DFT results

When NbBr2I2 (Immm) is calculated with rVV10, the calculated width of the largest electronic gap close to EF is 0.750 eV and the calculated E_gap (HOMO-LUMO) is 0.750 eV.
When BaRhBiO6 (P312, no. 149) is calculated with HSE06 (remark: doubtful), the calculated width of the largest electronic gap close to EF is 1.200 eV.
When Mg2CdZnTe4 (Amm2) is calculated with HSE06, the calculated width of the largest electronic gap close to EF is 2.264 eV and the calculated E_gap (HOMO-LUMO) is 2.264 eV.
We ran PBEsol on Ag substituting for Ga (AgGa) (site 1 of 3) in Ga7Te10 (R32, no. 155) (1 in 14) and found that its calculated width of the largest electronic gap close to EF is 0.578 eV and its calculated E_gap (HOMO-LUMO) is 0.000 eV.
We ran HSE06 on Ba2WMoO8 (I-4, no. 82) and found that its calculated width of the largest electronic gap close to EF is 5.849 eV and its calculated E_gap (HOMO-LUMO) is 5.849 eV.
When undoped AgInTe2 (chalcopyrite, I-42d) is measured, the band gap is 0.96 eV. We ran HSE06 on Hf substituting for In in AgInTe2 (I-42d) (1 in 8) (remark: doubtful: the moment doesn't fit the electron count, so bands are partly filled on this k-mesh) and found that its calculated width of the largest electronic gap close to EF is 1.146 eV, its calculated E_gap (HOMO-LUMO) is 0.000 eV, its total spin moment per cell is 0.750 μB and its largest local spin magnetic moment μ_spin is 0.386 μB.
When Sr3Cu2Zn2Sb4 (P-3m1, no. 164) is calculated with PBE0-1/3 (remark: doubtful), the calculated width of the largest electronic gap close to EF is 1.189 eV and the calculated E_gap (HOMO-LUMO) is 1.189 eV.
In experiments on WO3 (P21/c), the band gap is 2.7 eV (n-type). We ran HSE06 on Bi substituting for W (BiW) in tungstia (WO3) (P-421m, no. 113) (25% Bi) and found that its calculated width of the largest electronic gap close to EF is 0.822 eV, its calculated E_gap (HOMO-LUMO) is 0.000 eV and its largest local spin magnetic moment μ_spin is 0.216 μB.
When Mg3Cd2HgS6 (P3m1, no. 156) is calculated with M06-SX, the calculated width of the largest electronic gap close to EF is 2.244 eV and the calculated E_gap (HOMO-LUMO) is 2.244 eV.
We ran HSE06 on a neutral P monovacancy (VP) (site 1 of 3) in In5AlP4Sb2 (Pmm2, no. 25) (24-atom cell) and found that its calculated width of the largest electronic gap close to EF is 0.223 eV and its calculated E_gap (HOMO-LUMO) is 0.000 eV.
We ran HSEsol on InGaAlN3 (Cc, no. 9) and found that its calculated width of the largest electronic gap close to EF is 2.843 eV and its calculated E_gap (HOMO-LUMO) is 2.843 eV.
We ran r2SCAN on Al substituting for In (AlIn) (next to 2 S and 2 Se) in AgIn5S4Se4 (P-42m, no. 111) (1 in 10) and found that its calculated width of the largest electronic gap close to EF is 0.663 eV and its calculated E_gap (HOMO-LUMO) is 0.663 eV.
We ran HSE06 on Bi substituting for S in LaCu3S3 (R-3) (1 in 12) and found that its calculated width of the largest electronic gap close to EF is 1.208 eV and its calculated E_gap (HOMO-LUMO) is 0.000 eV.
We ran r2SCAN+D3(BJ) on Zn substituting for S (ZnS) (3-fold site) in Sb2AsS2 (C2/m, no. 12) (8.33% Zn) and found that its calculated width of the largest electronic gap close to EF is 0.225 eV and its calculated E_gap (HOMO-LUMO) is 0.225 eV.
We ran HSE06 on Sb substituting for Ge (SbGe) in clinopyroxene manganese metagermanate (1 in 8) (remark: not the ground state; doubtful) and found that its calculated width of the largest electronic gap close to EF is 1.395 eV.
As measured, undoped GeBi2Te4 (R-3m) has a band gap of 0.18 eV. When Nb substituting for Bi (NbBi) in GeBi2Te4 (R-3m, no. 166) (1 in 8) is calculated with BEEF-vdW, the calculated width of the largest electronic gap close to EF is 0.476 eV and the calculated E_gap (HOMO-LUMO) is 0.000 eV.